Computed values

Task: estimate the PET-MAD-S 1.6 (machine-learned potential) result for PbAlS2F (P4/mmm, #123) (sheared by +6.75% between the [001] and [100] axes).
Answer: energy relative to the unstrained structure 14.59 meV per atom and shearing stress (τ) 3.970 GPa